1. amorphous HfO$_2$ with 6.7 OH/nm², reaction O-H* + HfCp(NMe2)3 → O-Hf(C5H5)(NMe2)2* + HNMe2 (HfCp(NMe2)3 = (cyclopentadienyl)tris(dimethylamido)hafnium) at a full inhibitor layer of octylphosphonic acid (bound by OctPO3H2 + OH* → PC8H17O3* + H* + H2O; 5.0 per nm²), 1.19 nm² surface unit cell, gas-phase pressure of 10 Pa: transition-state theory on HSE06-D3(BJ)//r2SCAN+rVV10 (remark: not checked against measurements; a structure isn't fully relaxed; from a constrained structure, not a true saddle; one patch of a glass that a learned potential made; the reference layer relaxed to a lower form; with estimated vibrations) log10 of the rate constant of the reaction from the adsorbed state in s⁻¹ (250 °C) -165.8
2. TiN (100), bare, reaction AlH3(NMe3) → AlH3* + NMe3* (AlH3(NMe3) = trihydrido(trimethylamine)aluminium) at a full inhibitor layer of aniline (bound by aniline → C6H6N* + ½ H2; 4.5 per nm²), lateral cell area: 1.78 nm²: r2SCAN+rVV10 (remark: not checked against measurements; other bonds change too; the inhibitors move aside, over an unknown barrier) reaction energy (from the separated reactants to the adsorbed products) 0.48 eV